Formula, Space group, Functional, E_f [eV atom⁻¹]
NiAuTe, P1, r²SCAN+rVV10, -0.1
NiZnLa2S6, P1, r²SCAN+rVV10, -1.5
In2NiGeO6, R3, r²SCAN+U, -1.8
V2TiO6, P-1, r²SCAN+U, -2.7